Calculations on the dissociation of adsorbed N₂H₄ into adsorbed NH₂NH and H on NH-precovered Ru(101̄5) (8.9 NH per nm²) (1.35 nm² cell) with rev-vdW-DF2 yield a transition-state N–H bond length for the bond being broken of 1.61 Å, a modulus of the imaginary harmonic frequency of the transition structure on a rigid slab of 433 1/cm, a net Bader charge of the adsorbate at the transition state of -0.20 e and a ΔE_ZPE‡ for the forward reaction of -0.22 eV.
With DD-PBE0 on HSE06 geometries, we obtain for the complex formed by an O vacancy defect and a Zr-for-Hf substitution (Vac_O–Zr_Hf) in ferroelectric orthorhombic hafnia (charge -1, spin 1/2, on the O site with 4 Hf at a mean 2.18 Å, about C1 symmetry, nucleus: O with 3 Hf at 2.02 to 2.17 Å, 5.48 Å from the atom with the most spin) (remark: the electron may be partly the host's own) an a_iso(¹⁷O) of -6.54 MHz, a ¹⁷O anisotropic hfi parameter (A∥ − a)/2 of -0.85 MHz, a ¹⁷O CQ of 1.73 MHz and a Voronoi spin population of the atom of 0.007 electrons.
With B3LYP-D4/C-PCM with no outer waters, we obtain for [Ru(C₃H₂O₄)(OH)(H₂O)₄]⁻(aq) (octahedral, singlet, ligand bound by 1 carboxyl O; ligand, in any protonation state: malonate) a Ru–O_carboxyl bond distance of 2.091 Å, a bond distance between ruthenium and the hydroxyl oxygen of 2.082 Å, a r_min(Ru–O_water) of 2.147 Å and a greatest ruthenium–oxygen bond length to an aqua ligand of 2.208 Å.
Calculations on the reaction O-H* + (O)2HfCl2* → (O)3HfCl* + HCl (later ligand exchange; following O-H* + HfCl4 → O-HfCl3* + HCl and then O-H* + O-HfCl3* → (O)2HfCl2* + HCl; the grafted Hf is bonded to two O and one OH of the surface) on hydroxyl-terminated α-Al₂O₃(0001), 15.3 bridging OH per nm² (1.37 nm² cell) with r2SCAN+rVV10 (remark: not checked against measurements; may be largely strain) yield an overall reaction energy, products separated of 2.42 eV, a surface reaction energy excluding product desorption of 2.00 eV and a desorption energy of the volatile product of 0.42 eV.
Calculations on Si_ad on Ca/Si-terminated R3̄m-CaSi₂(112̄0) (top atoms shifted to the lowest form found in the cut's own cell) with PBEsol (remark: not checked against measurements; may depend on the cell's size; this form of the face wouldn't be stable in equilibrium) yield an effective energy of formation at 300 °C with respect to the bulk stoichiometric crystal of -0.14 eV.
Calculations on a Mo atom (in Cl3HMoO2; bonded to 2 O and 3 Cl, and to O of the surface) of the adsorbed product of the step O-MoCl4* + H2O2 → O-MoCl3(OOH)* + HCl (earlier: MoCl5 binds at O-H and loses Cl as HCl) on (101)-oriented α-cristobalite SiO₂ with a single-silanol surface concentration of 4.9 × 10¹⁴ cm⁻² (coverage 0.61 per nm²) with r2SCAN ΔSCF on r2SCAN+rVV10 geometries (remark: not checked against measurements; the product may have lower forms; about the mean of a spin-split line; functionals disagree widely; less sure for a transition metal in a compound) yield a Mo 3d5/2 BE shift from Mo bonded to 6 C in gaseous hexacarbonylmolybdenum of 3.43 eV, an initial-state part of the Mo 3d5/2 shift (relative to Mo bonded to 6 C in gaseous hexacarbonylmolybdenum) of 3.92 eV and a final-state (screening) part of the Mo 3d5/2 shift (relative to Mo bonded to 6 C in gaseous hexacarbonylmolybdenum) of -0.49 eV.
With r2SCAN+rVV10, we obtain for the band of the antisymmetric deformation of CH3 bonded to C (2 modes per cell) at the reacting site after the step Ge-H* + Hf(NEtMe)4 → Ge-NEtMe* + HfH(NEtMe)3 on dimerized Ge(100) slab (2×1 reconstruction, one terminal H per dimer atom) (1.3 nm² cell) (remark: the product may have lower forms) a weight of the assigned motion in the band of 74 %.
With HSE06, we obtain for near-interface N_O in an a-SiO₂/a-InGaZnO₄ stack (2.5 Å into the amorphous InGaZnO4 from interface 1, at a site bonded to 1 Ga + 1 In + 1 Zn) (remark: one site in one model; a metastable level; the glass itself may hold the carrier; a nearby site is lower; a lower state of another sort isn't counted; includes a wider rearrangement of the stack; not converged with the cell's size; an unsure charge correction; this method missed its lab check) a thermodynamic transition level ε(+4/+3) relative to the valence band maximum of amorphous InGaZnO₄ of 1.88 eV, a CTL (+4/+3) depth below the a-InGaZnO₄ CBM of 0.75 eV, a thermodynamic transition level ε(+4/+3) relative to the valence band maximum of amorphous SiO₂ of 2.25 eV and a CTL (+4/+3) depth below the a-SiO₂ CBM of 5.22 eV.